Cu2 In2 O5 [Pna21] | r²SCAN | root mean square displacement (RMSD) of Cu along the crystallographic a axis at 298 K: 0.068 Å | root mean square displacement (RMSD) of Cu along the crystallographic b axis at 298 K: 0.094 Å | u_rms of Cu along c at 298 K: 0.067 Å | root mean square displacement (RMSD) of In along the crystallographic a axis at 298 K: 0.069 Å | root mean square displacement (RMSD) of In along the crystallographic b axis at 298 K: 0.065 Å | u_rms of In along c at 298 K: 0.068 Å
O7 Rb6 Si2 [P21/c] | r²SCAN (remark: without LO-TO splitting) | highest Γ-point phonon frequency: 945 cm⁻¹
PdP2O7 [P21/c] | r²SCAN | root mean square displacement (RMSD) of O along the crystallographic a axis at 298 K: 0.092 Å | root mean square displacement (RMSD) of O along the crystallographic b axis at 298 K: 0.087 Å | u_rms of O along c at 298 K: 0.093 Å
B2 barium monoselenide | r²SCAN+rVV10 and r²SCAN | conduction-band Fröhlich electron–phonon coupling constant: 2.00 | polaron binding energy E_pol (electron): 43 meV | electron polaron mass: 0.62 m_e | hole Fröhlich coupling constant: 2.14 | polaron binding energy Ep (holes): 47 meV | hole polaron effective mass: 0.68 m_e
Wadsley–Roth Nb9O21(PO4) [I-4], mobile electrons | HSE06+SOC | (S²σ/τ)_max at T = 300 K: 16 ×10¹⁰ W/(m K² s) | (S²σ/τ)_max at T = 600 K: 22 ×10¹⁰ W/(m K² s) | (S²σ/τ)_max at T = 900 K: 26 ×10¹⁰ W/(m K² s)
Au1 Rb1 Te1 [Pmma], at 300 K | r²SCAN+rVV10 | median mean free path (MFP) of heat-conducting phonons: 5.3 nm | median heat-carrier speed: 1.1 km/s | thermal-conductivity-weighted median phonon lifetime: 5.6 ps
Ca4SbNTe [Cmcm] | r²SCAN+rVV10 | root mean square displacement (RMSD) of N along the crystallographic a axis at 298 K: 0.078 Å | root mean square displacement (RMSD) of N along the crystallographic b axis at 298 K: 0.100 Å | u_rms of N along c at 298 K: 0.078 Å | root mean square displacement (RMSD) of Te along the crystallographic a axis at 298 K: 0.097 Å | root mean square displacement (RMSD) of Te along the crystallographic b axis at 298 K: 0.088 Å | u_rms of Te along c at 298 K: 0.098 Å
Bi1 In2 S4 [Imma] | r²SCAN+SOC (remark: The undoped crystal's own electrons and holes change the coefficient by 10 μV/K or more up to 10²¹ per cm³ at 300 K, up to 10²¹ at 600 K and up to 10²¹ at 900 K, and the second set's often at heavier doping and lower temperature too. Those values, of which some even have their sign reversed, hang on the overlap, and on giving electrons and holes the same relaxation time. r2SCAN can close a real gap. HSE06 gives these bands no gap) | Seebeck coefficient at zero doping and T = 300 K: -3 μV/K | Seebeck coefficient at zero doping and T = 600 K: -6 μV/K | Seebeck coefficient at zero doping and T = 900 K: -9 μV/K
ordered Hf0.25Ti0.75N [Cmmm] | r²SCAN | dω_max/dP: 3.1 cm-1/GPa | Grüneisen constant of the highest-frequency vibration: 1.42 | lowest mode gamma of vibrations at 50 cm-1 or higher: 1.39 | incompressibility: 284 GPa
Na2Zn2O3 [P43212], at 300 K | r²SCAN | upper cut-off frequency enclosing 50% of the integrated spectral thermal conductivity κ(ω): 50 cm⁻¹ | upper cut-off frequency enclosing 90% of the integrated spectral thermal conductivity κ(ω): 144 cm⁻¹
LaB3O6 [C2/c], electrons | r²SCAN+SOC (remark: The electrons are so heavy that they may hop rather than move in bands, which the calculation assumes) | S at carrier concentration 1e+18 cm⁻³ and T = 900 K: -941 μV/K | S at carrier concentration 1e+19 cm⁻³ and T = 900 K: -742 μV/K | S at carrier concentration 1e+20 cm⁻³ and T = 900 K: -544 μV/K | S at carrier concentration 1e+21 cm⁻³ and T = 900 K: -345 μV/K
Bi1 Se3 Y1 [P21/m], at 300 K | r²SCAN+rVV10 | κph ∥ a: 1.2 W/(m·K) | κL along b: 2.6 W/(m·K) | c-axis phonon thermal conductivity kph: 1.2 W/(m·K)